Computed values

| crystal | space group | case | functional | result |
|---|---|---|---|---|
| PbSnSSe | P2/m | (010) biaxial strain, ε = -1.6% | r2SCAN+rVV10+SOC | E_strain 4.697 meV atom⁻¹; average in-plane stress (tensile positive) -1.827 GPa |
| Ta3Nb3As3Sb2P | C2 | (001)-plane biaxial strain: -2.25%, cell clamped out of plane | BEEF-vdW | E_strain 24.70 meV atom⁻¹; average in-plane stress (tensile positive) -9.747 GPa |
| stannite Cu2HgGeS4 | I-42m | [001], [110] shear strain component = +2.25% | r2SCAN+SOC | E_strain 1.233 meV atom⁻¹; shear stress τ 0.886 GPa |
| Nb8Ag | I4/mmm | (001) biaxial strain, ε = +1% | GFN1-xTB (tight binding) | E_strain 1.024 meV atom⁻¹; average in-plane stress (tensile positive) 0.837 GPa |
| cubic Mg2Si | - | (110)-plane biaxial strain: +3%, cell clamped out of plane | rSCAN | E_strain 16.57 meV atom⁻¹; average in-plane stress (tensile positive) 3.927 GPa |
| In4AsPBi2 | I-4 | (001) biaxial strain, ε = +1.5% | HSE06 hybrid DFT | E_strain 2.437 meV atom⁻¹; average in-plane stress (tensile positive) 0.825 GPa |
| Ti2RhPtGa2 | P-6m2 | (0001) biaxial strain, ε = +2.4% | SevenNet-l3i5 (machine-learned potential) | E_strain 14.58 meV atom⁻¹; average in-plane stress (tensile positive) 6.178 GPa |
| NaRa2O6Br | Fm-3m | -1.5% biaxial strain in the (001) plane, other dimensions held | PET-MAD-S 1.6+D3(BJ) (machine-learned potential) | E_strain 4.126 meV atom⁻¹; average in-plane stress (tensile positive) -3.264 GPa |